According to PBEsol on r2SCAN geometries, the model's only Hf atom bonded to five O in the monoclinic HfO2(001) in a stack of monoclinic HfO2(001) slab confined between the (001) faces of two Ti3AlC electrodes (remark: atoms' shifts narrowly missed their lab check; one small model of the interface; the stack's own moments are left out; the shift's zero is unsure by a few tenths of an eV; the frozen core made Hf's shifts 21% too large in test molecules) has an initial-state Hf 4f binding-energy shift (relative to the mean line 3 to 5.5 Å from the metal in the monoclinic HfO2(001)) of -0.52 eV.